crystal; space group; case; functional; distance between the Cu-Cu neighbours that the load stretches most (at 0% tensile strain) [Å]; distance between the Cu-Cu neighbours that the load stretches most (at 1% tensile strain) [Å]; distance between the Cu-Cu neighbours that the load stretches most (at 2.5% tensile strain) [Å]; distance between the Cu-Cu neighbours that the load stretches most (at 5% tensile strain) [Å]; distance between the Cu-Cu neighbours that the load stretches most (at 6.2% tensile strain) [Å]; distance between the Cu-Cu neighbours that the load stretches most (at 7.5% tensile strain) [Å]
Cu; Fm-3m; ordered alloy with Se on 1 of 16 Cu sites, neutral Cu15Se cell of symmetry Im-3m, in tension along [110], other stresses relaxed; DFT (r2SCAN); 2.619; 2.650; 2.695; 2.769; 2.806; 2.843